Computed values

HLE17 run on Ag2HfSO6 (Fm-3m), P = 7.5 GPa finished: average electron effective mass = 0.54 m_0
rev-vdW-DF2 run on 3R-molybdenum diselenide finished: average electron effective mass = 0.59 m_0 [experimental value: MoSe2 (P63/mmc): electron mass 0.8 m_e (monolayer)]
GGA-PBEsol run on ordered CdSi0.5Ge0.5O3 (R-3), ordering with R-3 symmetry, 100% of pairs unlike finished: average electron effective mass = 0.23 m_0
GGA-PBEsol run on Si3C4 (C2/m), +3% shear deformation between [100] and [010] finished: average electron effective mass = 0.38 m_0
LDA run on C6Br8O4 (P-1), at 3 GPa finished: average electron effective mass = 1.69 m_0
LDA run on Mg6TiO8 (Fm-3m) (remark: doubtful) finished: average electron effective mass = 2.58 m_0
WC run on Al4CO4 (Cmc21), +6.75% shear strain between [010] and [100] finished: average electron effective mass = 0.38 m_0
r²SCAN run on Cs2InBr5 (P4/mmm), in the unit cell of Cs2InCl5 finished: average electron effective mass = 0.43 m_0
GFN1-xTB (tight binding) run on 6H-silicon carbide (P63mc), +1.8% shear deformation between [11-20] and [1-100] (remark: doubtful) finished: average electron effective mass = 0.61 m_0 [experimental value: unstrained SiC (6H, P63mc): electron mass 0.61 m_e]
GGA-PBEsol run on zinc-blende CdS (F-43m), +3% uniaxial strain along [110], other dimensions held finished: average electron effective mass = 0.11 m_0 [experimental value: unstrained CdS (wurtzite, P63mc): electron mass 0.204 m_e (300 K)]
GGA-PBEsol run on CsZnAs3O6 (R3) finished: average electron effective mass = 0.89 m_0
mBJ run on KHCl2 (R-3m) finished: average electron effective mass = 1.32 m_0